Simulation summary

thermal ALD of CoAl on Al/Co-terminated CoAl(110) from CoCp2, then Al(CH3)3, doses: 10 Pa for 2 s then 100 Pa for 10 s, with 5 s purges
functional: a mean-field microkinetic model on optB88-vdW//rev-vdW-DF2 (worse than guessing on published processes)
remark: this model missed its lab check; the model has no sink for the precursor's carbon, so any that stays limits growth; no growth of CoAl, with solid C favoured; that may be false, as this functional puts deposition too far uphill
net Al gain per ALD cycle at a substrate temperature of 100 °C: 0.00 atoms/nm²
net Co gain per ALD cycle at a substrate temperature of 100 °C: 0.00 atoms/nm²
net Al gain per ALD cycle at a substrate temperature of 200 °C: 0.00 atoms/nm²
net Co gain per ALD cycle at a substrate temperature of 200 °C: 0.00 atoms/nm²
net Al gain per ALD cycle at a substrate temperature of 300 °C: 0.00 atoms/nm²
net Co gain per ALD cycle at a substrate temperature of 300 °C: 0.00 atoms/nm²